Au1 Pt1 V1 W1 (space group Pmmm) (keeping the VWRhPt lattice) was studied in DFT (LDA), where its theoretical E$_{g}$ equals 0.0 eV. H5NCl2 (space group Imm2) (at 8 GPa) was studied in DD-r²SCANH, where its theoretical E$_{g}$ equals 9.5 eV. Cd4SSe3 (space group R3m) (+2% biaxial strain in the (0001) plane) was studied in hybrid DFT (HSE06), where its theoretical E$_{g}$ equals 1.5 eV. As1 Ca1 Li1 (space group P6$_{3}$/mmc) (keeping the LiSrAs lattice) was studied in hybrid DFT (HSE06), where its theoretical E$_{g}$ equals 1.7 eV. Cs1 Ga1 Te2 (space group C2/c) was studied in DFT (LDA), where its theoretical E$_{g}$ equals 1.1 eV. Within LAK, ST12 Ge (ε$_{biax}$ = +1.5% in the (001) plane) is found to have a theoretical E$_{g}$ of 0.6 eV. Within DFT (r2SCAN), Br2 Ca1 Cl1 Sb1 Sr2 (space group P4/mmm) is found to have a theoretical E$_{g}$ of 1.8 eV. Within DFT (LDA), KTaO3 (space group Pm-3m) (-1% uniaxial strain along [111]) is found to have a theoretical E$_{g}$ of 2.1 eV. As measured, unstrained KTaO3 (cubic perovskite, Pm-3m) has a band gap of 3.62 eV (286 K, second of two analyses of same data, Faraday effect). Within hybrid DFT (HSE06), zinc-blende AlAs (space group F$\bar{4}$3m) (uniaxially strained by -3% along [110]) is found to have a theoretical E$_{g}$ of 1.8 eV. Experiment gives unstrained AlAs (F-43m) a band gap of 2.2 eV (298 K). Hg1 Ru1 Zr2 (space group P4/mmm) (keeping the Zr$_{2}$RuZn lattice) was studied in hybrid DFT (HSE06), where its theoretical E$_{g}$ equals 0.0 eV. Within GFN1-xTB (tight binding), Si7 Sn1 (space group Amm2) (uniaxially strained by +0.75% along [001]) is found to have a theoretical E$_{g}$ of 0.0 eV. Within r²SCAN+rVV10, Cu2 Mg3 Si2 Zn1 (space group P3m1) (keeping the Mg$_{3}$Ir$_{2}$ZnSi$_{2}$ lattice) is found to have a theoretical E$_{g}$ of 0.0 eV.